Crystal & System & Theory & Remark & (0/-1) charge transition level above the VBM of GaN [eV] & (0/-1) charge transition level below the CBM of GaN [eV] & Defect level (0/-1) above E$_V$ of a-Si$_3$N$_4$ [eV] & CTL (0/-1) depth below the a-Si$_3$N$_4$ CBM [eV] \\
\hline
Si dangling bond back-bonded to three N atoms near the interface of Si$_3$N$_4$ on the polar faces of GaN & N-face (000-1) GaN/a-Si$_3$N$_4$ interface 2, 1.0 Å into the Si$_3$N$_4$ & hybrid DFT (HSE06) & one site in one model; one charge is only metastable; this method missed its lab check & 3.23 & -0.02 & 2.92 & 1.52 \\